Simulation summary

| Crystal | System | Method | Remark | Result |
|---|---|---|---|---|
| bare Ti(0001) surface | ordered monolayer of the carboxylic acid C13H26O2 (R-COOH → RCOO* + ½ H2, R = dodecyl), surface density 3.85 molecules per nm², 2 in each cell | BEEF-vdW on rev-vdW-DF2 geometries | this kind of calculation missed its lab check; r2SCAN+rVV10's magnetism here may be an artefact; such changes were mostly too negative; a carboxylate has bent over, and binds through its carbon too; without spin, though the layer may be magnetic | work function change upon coating -1.31 eV |
| bare Al(111) surface | ordered monolayer of the carboxylic acid C12H22O2 (R-COOH → RCOO* + ½ H2, R = undec-10-enyl), surface density 4.15 molecules per nm², 2 in each cell | r²SCAN+rVV10 on rev-vdW-DF2 geometries | this kind of calculation missed its lab check; such changes were mostly too negative; a thicker slab binds a little more weakly | work function change upon coating -1.41 eV |
| bare W(110) | ordered monolayer of the carboxylic acid C12H22O2 (R-COOH → RCOO* + ½ H2, R = undec-10-enyl), 3.54 molecules per nm², 1 per cell | r²SCAN+rVV10 on rev-vdW-DF2 geometries | this kind of calculation missed its lab check; such changes were mostly too negative; a carboxylate has bent over, and binds through its carbon too | work function change upon coating -1.01 eV |
| bare rutile TiO2(110) | ordered monolayer of the amine C6H7N (R-NH2 → RNH2*, R = phenyl), 2.61 molecules per nm², 1 per cell | rev-vdW-DF2 | this kind of calculation missed its lab check; sensitive to the slab's thickness; such changes were mostly too negative | work function change upon coating (vacuum level shift, no band bending) -1.44 eV |